{"compound": "amorphous InGaZnO₄ quenched at 270 K/ps", "system": "O atom (bonded to 1 In and 2 Ga; 2.84 Å from the defect) at interstitial H (charge +1; as a hydroxyl; nearest metals Ga at 2.5 Å, Zn at 2.5 Å, Ga at 2.7 Å, Ga at 3.4 Å and In at 3.4 Å)", "method": "HSE06 on r2SCAN geometries", "remark": "such values missed their lab check; a learned potential made the glass", "C_Q(¹⁷O) [MHz]": 5.42}